Calculated properties

Au deposited at 260 K and 0.003 ML/s on Pd(100) under −2% strain | PBE barriers and bonds in kinetic Monte Carlo | log₁₀(N_isl/cm⁻²): 12.71 | fraction of the seed layer still exposed at 1 ML: 3.61 %